Calculated properties

Task: estimate the DFT-r2SCAN result for BaPd3 (space group R-3m).
Answer: Ba 5d PDOS at E<sub>F</sub> (states/eV/Ba atom) 0.16 and Pd 4d PDOS at E<sub>F</sub> (states/eV/Pd atom) 0.90

Task: estimate the DFT-r2SCAN result for Sc4IrIn3 (space group P4/mmm).
Answer: Sc 3d PDOS at E<sub>F</sub> (states/eV/Sc atom) 0.62, Ir 5d PDOS at E<sub>F</sub> (states/eV/Ir atom) 0.30, In 5s PDOS at E<sub>F</sub> (states/eV/In atom) 0.022 and In 5p PDOS at E<sub>F</sub> (states/eV/In atom) 0.18

Task: estimate the DFT-r2SCAN result for NdMg12 (space group I4/mmm).
Answer: Nd 5d PDOS at E<sub>F</sub> (states/eV/Nd atom) 1.17

Task: estimate the r²SCAN+rVV10 result for La5As4S (space group Immm).
Answer: La 5d PDOS at E<sub>F</sub> (states/eV/La atom) 0.35, La 4f PDOS at E<sub>F</sub> (states/eV/La atom) 0.047, As 4s PDOS at E<sub>F</sub> (states/eV/As atom) 0.001, As 4p PDOS at E<sub>F</sub> (states/eV/As atom) 0.064 and S 3p PDOS at E<sub>F</sub> (states/eV/S atom) 0.028

Q: What does DFT-r2SCAN give for Lu₄AsS₃ (space group I4/mmm, #139)?
A: The Lu 5d PDOS at E<sub>F</sub> (states/eV/Lu atom) is 0.58, the Lu 4f PDOS at E<sub>F</sub> (states/eV/Lu atom) is 0.002, the As 4s PDOS at E<sub>F</sub> (states/eV/As atom) is 0.006, the As 4p PDOS at E<sub>F</sub> (states/eV/As atom) is 0.093 and the S 3p PDOS at E<sub>F</sub> (states/eV/S atom) is 0.064.

Task: estimate the r²SCAN+rVV10 result for Y5Ru2Te2 (space group Cmcm).
Answer: Y 4d PDOS at E<sub>F</sub> (states/eV/Y atom) 0.35, Ru 4d PDOS at E<sub>F</sub> (states/eV/Ru atom) 0.25, Te 5s PDOS at E<sub>F</sub> (states/eV/Te atom) 0.006 and Te 5p PDOS at E<sub>F</sub> (states/eV/Te atom) 0.085

Q: What does r²SCAN+rVV10 give for orthorhombic BiGaLa<sub>2</sub> (space group Cmcm)?
A: The La 5d PDOS at E<sub>F</sub> (states/eV/La atom) is 0.53, the La 4f PDOS at E<sub>F</sub> (states/eV/La atom) is 0.049, the Ga 4s PDOS at E<sub>F</sub> (states/eV/Ga atom) is 0.005, the Ga 4p PDOS at E<sub>F</sub> (states/eV/Ga atom) is 0.39, the Bi 6s PDOS at E<sub>F</sub> (states/eV/Bi atom) is 0.002 and the Bi 6p PDOS at E<sub>F</sub> (states/eV/Bi atom) is 0.086.

Task: estimate the DFT-r2SCAN result for monoclinic Ag<sub>2</sub>CaMgSb<sub>2</sub> (space group Pm).
Answer: Ca 3d PDOS at E<sub>F</sub> (states/eV/Ca atom) 0.011, Ag 4d PDOS at E<sub>F</sub> (states/eV/Ag atom) 0.009, Sb 5s PDOS at E<sub>F</sub> (states/eV/Sb atom) 0.003 and Sb 5p PDOS at E<sub>F</sub> (states/eV/Sb atom) 0.054

Q: What does DFT-r2SCAN give for Mg2MnIr5B2 (space group P4/mbm)?
A: The Mn 3d PDOS at E<sub>F</sub> (states/eV/Mn atom) is 0.41, the Ir 5d PDOS at E<sub>F</sub> (states/eV/Ir atom) is 0.30 and the B 2p PDOS at E<sub>F</sub> (states/eV/B atom) is 0.18.

Task: estimate the DFT-r2SCAN result for orthorhombic InS<sub>4</sub>Sn<sub>2</sub> (space group Cmmm).
Answer: In 5s PDOS at E<sub>F</sub> (states/eV/In atom) 0.007, In 5p PDOS at E<sub>F</sub> (states/eV/In atom) 0.004, Sn 5s PDOS at E<sub>F</sub> (states/eV/Sn atom) 0.26, Sn 5p PDOS at E<sub>F</sub> (states/eV/Sn atom) 0.14 and S 3p PDOS at E<sub>F</sub> (states/eV/S atom) 0.21

Q: What does DFT-r2SCAN give for tetragonal PdTiZn (space group I4mm)?
A: The Ti 3d PDOS at E<sub>F</sub> (states/eV/Ti atom) is 1.07, the Pd 4d PDOS at E<sub>F</sub> (states/eV/Pd atom) is 0.098 and the Zn 3d PDOS at E<sub>F</sub> (states/eV/Zn atom) is 0.014.

Task: estimate the r²SCAN+rVV10 result for rhombohedral PSe<sub>3</sub>Te<sub>4</sub>Y<sub>8</sub> (space group R-3m).
Answer: Y 4d PDOS at E<sub>F</sub> (states/eV/Y atom) 0.63, P 3p PDOS at E<sub>F</sub> (states/eV/P atom) 0.040, Te 5s PDOS at E<sub>F</sub> (states/eV/Te atom) 0.004, Te 5p PDOS at E<sub>F</sub> (states/eV/Te atom) 0.080 and Se 4p PDOS at E<sub>F</sub> (states/eV/Se atom) 0.043